Calculated properties

P6/mmm SrPd5(10-10) on Fm-3m CaO(100) was studied in r2SCAN+rVV10, where its shortest interatomic distance across the interface equals 2.17 Å and its interface dipole potential step ΔV equals 2.06 eV. Within r2SCAN+rVV10 with HSE06 band edges, BiOCl on MoSi2N4 is found to have a conduction band lineup (BiOCl measured from MoSi2N4) of -1.14 eV. Within r2SCAN+rVV10, the NbN(100) [Fm-3m]/PbCl2(001) [Pnma] interface, fit 3 is found to have a shortest interatomic distance across the interface of 2.60 Å and an interface dipole potential step ΔV of -0.648 eV. Within r2SCAN+rVV10 with HSE06 band edges, a film of PbSe(111) [Fm-3m] on Cr2O3(0001) [R-3c] is found to have a valence band lineup (PbSe measured from Cr2O3) of 2.96 eV and a conduction band lineup (PbSe measured from Cr2O3) of -1.28 eV. antimonene on InSe was studied in HSE06 with r2SCAN's spin-orbit shift, where its computed band gap of InSe equals 2.39 eV and its computed band gap of antimonene equals 1.47 eV. the InGaAs2(100) [P-4m2] [zincblende (110)]/ScAlN2(110) [Pmc21] [wurtzite (10-10)] interface, fit 3 was studied in r2SCAN+rVV10, where its interface separation energy equals 1.16 J/m², its shortest interatomic distance across the interface equals 2.19 Å and its interface dipole potential step ΔV equals 1.62 eV. Within r2SCAN+rVV10, P63/mmc LiO(0001) on I-42d CdGeAs2(100) is found to have an interface separation energy of 0.636 J/m², a shortest interatomic distance across the interface of 2.34 Å and an interface dipole potential step ΔV of -1.29 eV. Within r2SCAN+rVV10 with HSE06 band edges, a film of SrZn2P2(0001) [P-3m1] on InSe(0001) [P-6m2] is found to have a valence band lineup (SrZn2P2 measured from InSe) of 1.18 eV and a conduction band lineup (SrZn2P2 measured from InSe) of 1.52 eV. the Ta2C(0001) [P-3m1]/CsICl2(01-12) [R-3m] interface was studied in r2SCAN+rVV10, where its shortest interatomic distance across the interface equals 2.50 Å and its interface dipole potential step ΔV equals -0.198 eV. the TiW(111) [Fd-3m] [bcc (111)]/Ti(0001) [P63/mmc] interface was studied in r2SCAN+rVV10, where its interface separation energy equals 4.88 J/m², its shortest interatomic distance across the interface equals 2.49 Å and its Φ(TiW) − Φ(Ti) equals -0.233 eV. an a-Si0.9Sc0.1O1.95 gate dielectric on GaN was studied in dielectric-dependent PBE0 (remark: a learned potential made the glass), where its computed band gap of the dielectric equals 9.13 eV. a film of Ag(001) on Al2O3(11−20) (corundum type) was studied in r2SCAN+rVV10 with HSE06 band edges, where its n-SBH equals 3.35 eV. Measurements on Ag on Al2O3 find a Schottky barrier for electrons of 2.71 eV (film, 77 K, 2.5 nm thermally grown AlOx tunnel barrier, Fowler-Nordheim tunnelling onset). Within HSE06 + spin-orbit coupling, In0.125Ga0.875As0.5625P0.4375/Al0.8125Ga0.1875As on AlAs0.9375P0.0625(001) is found to have a conduction band lineup (Al0.8125Ga0.1875As measured from In0.125Ga0.875As0.5625P0.4375) of 0.105 eV, a valence band lineup (In0.125Ga0.875As0.5625P0.4375 measured from Al0.8125Ga0.1875As) of 0.311 eV, a computed band gap of In0.125Ga0.875As0.5625P0.4375 of 1.56 eV and a computed band gap of Al0.8125Ga0.1875As of 1.97 eV. Within r2SCAN+rVV10 with HSE06 band edges, a film of CaZn2P2(10-11) [P-3m1] on Bi2OS2(001) [P4/nmm] is found to have a valence band lineup (CaZn2P2 measured from Bi2OS2) of 1.26 eV and a conduction band lineup (CaZn2P2 measured from Bi2OS2) of 1.82 eV. Within r2SCAN+rVV10, P4/mbm Nb3B2(110) on Fm-3m Au(111) is found to have an interface separation energy of 4.04 J/m², a shortest interatomic distance across the interface of 2.74 Å and a Φ(Nb3B2) − Φ(Au) of -0.390 eV. Within r2SCAN+rVV10, the SrO(100) [Fm-3m]/GeTe(100) [Fm-3m] interface is found to have an interface separation energy of 0.666 J/m², a shortest interatomic distance across the interface of 1.85 Å and an interface dipole potential step ΔV of -2.01 eV. Within r2SCAN+rVV10, I41/amd YSi2(001) on I-4 Cu2ZnSnS4(100) (remark: this method failed a lab check: work of separation) is found to have an interface separation energy of 1.59 J/m². the Ag3Sn(001) [Pmmn]/ScAlO3(110) [Pnma] interface was studied in r2SCAN+rVV10, where its shortest interatomic distance across the interface equals 2.22 Å and its interface dipole potential step ΔV equals 0.715 eV. Within r2SCAN+rVV10, the VN(100) [Fm-3m]/YPd3(100) [Pm-3m] interface is found to have an interface separation energy of 2.45 J/m², a shortest interatomic distance across the interface of 2.12 Å and a Φ(VN) − Φ(YPd3) of -0.976 eV. the NiTi/a-ZrO2 interface was studied in r2SCAN (remark: a learned potential made the glass; this method failed a lab check: effective work function on HfO₂), where its EWF equals 3.86 eV. ZnC4H2O4·2H2O [P21/c, No. 14] was studied in r2SCAN+rVV10, where its r2SCAN+rVV10 work of adhesion W_ad with Ag(111) equals 0.33 J/m², its r2SCAN+rVV10 interfacial energy with Ag(111) equals 1.10 J/m² and its r2SCAN+rVV10 wetting ratio with Ag(111) equals 0.14. a film of Ba3Nb2O8(01-12) [R-3m] on SrTiO3(100) [Pm-3m] was studied in r2SCAN+rVV10 with HSE06 band edges, where its valence band lineup (Ba3Nb2O8 measured from SrTiO3) equals -0.369 eV and its conduction band lineup (Ba3Nb2O8 measured from SrTiO3) equals 2.49 eV. Within r2SCAN+rVV10 with HSE06 band edges, a film of Ba2TiO4(001) [P21/c] on BaSe3(100) [P-421m] is found to have a valence band lineup (Ba2TiO4 measured from BaSe3) of -1.84 eV and a conduction band lineup (Ba2TiO4 measured from BaSe3) of 2.07 eV. a film of Ni(111) on X2 oxyorthosilicate-type Y2SiO5(001) was studied in r2SCAN+rVV10 with HSE06 band edges, where its n-SBH equals 3.48 eV.